Computed values

| formula | symmetry | case | theory | remark | result |
|---|---|---|---|---|---|
| Fe1 Si2 Tb2 | C2/m, No. 12 | - | r²SCAN+rVV10 | - | shear modulus 66 GPa; Young's modulus 161 GPa |
| Ag1 F4 O1 V1 | P2_1/c, No. 14 | - | r2SCAN meta-GGA | - | density 4.57 g/cm³; energy above competing phases -74 meV/atom; cohesive energy 4.43 eV/atom |
| Bi1 F20 Sb3 | C2, No. 5 | - | r²SCAN+rVV10 | - | volume 13 Å³ per atom |
| Co2 Ni13 | P-1, No. 2 | (03-1) face | r2SCAN meta-GGA | - | work function 4.9 eV |
| Hf1 N4 Zr2 | Cmcm, No. 63 | calcium interstitial | r2SCAN meta-GGA | may include the filling of a band, with the framework broken | binding energy of one added Ca atom -3.49 eV |
| Au2 Cd4 K1 | I4/mmm, No. 139 | - | r2SCAN meta-GGA | - | shear modulus 17 GPa; Young's modulus 47 GPa |
| YPdCu | Cmcm | (021) surface | r2SCAN meta-GGA | - | surface energy 1.3 J/m² |
| Gd1 Na1 Se2 | R-3m, No. 166 | - | r2SCAN meta-GGA | - | shear modulus 27 GPa; Young's modulus 66 GPa |